Within r2SCAN+D3(BJ), Ga substituting for Si in Ge3SiC4 in Pm (1 in 4) is found to have a substitution energy of -0.15 eV.

Within HISS+SOC, Nb5Rh in P2/m, monoclinic is found to have a calculated band gap of 0.00 eV.